Computed values

Crystal & Space group & Theory & Remark & Heat of formation [eV/atom] & experiment \\
\hline
GaInS$_2$ & I222, orthorhombic & DFT (LDA) & - & -0.52 & - \\
NaAgSe & I4/mmm & DFT-r2SCAN & - & -0.66 & - \\
CoRuSi$_2$ & P4/mmm, tetragonal & DFT-r2SCAN & doubtful: it includes the strain energy of another functional's geometry & -0.44 & - \\
W2Mo2Se3Te5 & P3m1 & DFT (LDA) & doubtful: it includes the strain energy of another functional's geometry & -0.33 & - \\
NaBTe$_2$ & Amm2, orthorhombic & MACE-MPA-0 (machine-learned potential) & doubtful: it relaxed to a cell whose proportions differ from the given one's by over 8% & -0.11 & - \\
VNaS$_2$ & P$\bar{3}$m1, trigonal & DFT-PBE & - & -1.03 & - \\
27R-SiC & R3m, rhombohedral & PET-OMAD-S (machine-learned potential) & - & -0.27 & SiC (cubic, beta, F-43m): formation enthalpy = -65.3 kJ/mol, or -0.338 eV/atom (298.15 K) \\
BiCuCs$_2$Cl$_6$ & P4/mmm, tetragonal & PET-MAD-S 1.6 (machine-learned potential) & - & -1.48 & - \\
KLiTaNbO6 & R3 & DFT (LDA) & doubtful: it includes the strain energy of another functional's geometry & -2.88 & - \\
YScIn2N4 & Fmmm & PET-OMat-S (machine-learned potential) & - & -0.77 & - \\
MoTi$_3$Si$_8$ & C222, orthorhombic & DFT-PBEsol & - & -0.64 & - \\
Al$_6$P$_4$AsSb & Cm, monoclinic & PBE+D4 & doubtful: it includes the strain energy of another functional's geometry & -0.42 & - \\
ZnHgSe$_2$ & P3m1, trigonal & PBE+D3 & - & -0.44 & - \\
YGa$_4$InN$_6$ & Cm, monoclinic & PET-OMAD-S (machine-learned potential) & - & -0.60 & - \\
VPt3Se8 & P2/m & DFT-r2SCAN & doubtful: it includes the strain energy of another functional's geometry & -0.50 & - \\
MnTe$_2$ & P6$_3$/mmc, hexagonal & DFT (LDA) & doubtful & -0.08 & MnTe2 (Pa-3): formation enthalpy = -30 kcal/mol (298 K) \\